According to DFT (r2SCAN), N2 O1 Ta1 Y1 [Cc] has a mass per unit volume of 8.24 g cm⁻³, an E_compound − E_competing phases of 34 meV per atom and a cohesive energy per atom of 7.11 eV per atom.

According to DFT (r2SCAN), C2 Y1 Zr2 [R3m] has a calculated band-gap energy of 0.0 eV.